DFT results

According to r2SCAN+rVV10, monoclinic Ag3Al5S9 (space group Cc) has a total magnetic moment per atom of 0.0 μB per atom.
According to r²SCAN, orthorhombic Li2MgSeSiTe3 (space group Pna2_1) has a total magnetic moment per atom of 0.0 μB per atom.
According to GGA-PBEsol, hexagonal MoN8Ta7 (space group P-6m2) has a total magnetic moment per atom of 0.0 μB per atom.
At the r²SCAN level, Ca3CdTe4O16 (space group P2) shows a total magnetic moment per atom of 0.0 μB per atom.
At the r²SCAN level, orthorhombic K2O2Sn (space group P2_12_12_1) shows a total magnetic moment per atom of 0.0 μB per atom.
According to r²SCAN, cubic Co3Nb2Rh3 (space group Im-3m) (remark: the magnetic order is undecided) has a total magnetic moment per atom of 0.4 μB per atom.
According to r²SCAN, monoclinic B2O3 (space group C2/c) has a total magnetic moment per atom of 0.0 μB per atom.
According to r²SCAN, tetragonal As2Ge2Ir6Si2Sr2Tl (space group I4/mmm) has a total magnetic moment per atom of 0.0 μB per atom.